Computed values

- IrRh$_{4}$ (1 1 0) surface (I4/m, No. 87), 4.2 Å film: DFT-HSE06 theoretical VBM–CBM gap 0.00 eV